Calculated properties

compound; space group; functional; atomic volume [Å³/atom]
orthorhombic Sr₃Au₄Si₄ (strontium gold silicide); Immm; r2SCAN meta-GGA; 22.3